DFT results

| crystal | symmetry | case | lab value | theory | remark | result |
|---|---|---|---|---|---|---|
| AuCuSn2 | P-3m1 | - | - | PBEsol | - | cell volume per atom 20 Å3/atom |
| TiWCu6 | Pmm2 | - | - | PET-OMAD-S (machine-learned potential) | without LO-TO splitting | highest-frequency Γ mode without LO–TO splitting 271 cm⁻¹ |
| HfZrIrP | Pm | - | - | PBEsol | doubtful: it includes the strain energy of another functional's geometry | heat of formation -1.1 eV/atom |
| ordered Ge0.5Si0.5O2 | P6_3mc | at 10 GPa | - | PBEsol | - | cell volume per atom 18 Å3/atom |
| orthorhombic zinc germanium dinitride | Pna2_1 | ε_biax = -3% in the (001) plane | - | PBEsol | - | energy difference ΔE with respect to the unstrained lattice 28.23 meV per atom |
| KPtS6I | P312 | - | - | PBE | - | density of electronic states g(E) within roughly 0.2 eV on either side of the Fermi level 0.825 states/eV per atom |
| calcite-type InBO3 | R-3c | -4.5% biaxial strain in the (10-10) plane | unstrained InBO3 (calcite type, R-3c): band gap 5.3 eV (powder) | mBJ | - | theoretical bandgap energy 5.2 eV |
| CaF2-type cobalt disilicide | - | [001], [110] shear strain component = +1.5% | - | LDA | - | lowest zone-centre optic mode frequency (negative when imaginary) 338.6 cm⁻¹ |
| LaZnFeO4 | R3m | at the lattice parameters of LuZnFeO4 | - | r2SCAN | - | net magnetic moment μ 0.7 μ_B/atom |
| SnGeSi2O8 | Pm | +2.4% uniaxial deformation along [001] | - | PBEsol | - | average electron effective mass 0.32 m₀ |
| GeAl | Cmmm | - | - | r2SCAN | doubtful: it includes the strain energy of another functional's geometry | heat of formation 0.3 eV/atom |
| Ta3NbTi2C6 | Pm | - | - | SevenNet-l3i5 (machine-learned potential) | - | heat of formation -0.8 eV/atom |